Computed values

Within r2SCAN+rVV10, an individual O atom on the (111) surface of Cu (remark: this method missed its lab check on barriers) is found to have a lowest hopping diffusion barrier of 0.399 eV.